Calculated properties

Ba4As2Se [Pnma] / r²SCAN / calculated band-gap energy 1.28 eV
hafnium zirconium nitride Hf4Zr2N5 [C2/m] / r²SCAN / calculated band-gap energy 0.00 eV
Cr2Si9C9P4 [P3m1] / HSE06 / calculated band-gap energy 1.11 eV
LiCuZnTe2 [P-4m2] / HSE06 / calculated band-gap energy 1.70 eV